Calculated properties

Compound; Symmetry; Theory; HSE06 rms displacement of O along one axis at 298 K [Å]; Average O phonon frequency (HSE06) [cm⁻¹]
Al8SiO14; Pmc2_1; harmonic phonons in HSE06 (as a correction to r2SCAN's); 0.074; 530
NaMnSi2O6; C2/c; harmonic phonons in HSE06 (with PBEsol+U's Born charges); 0.08; 514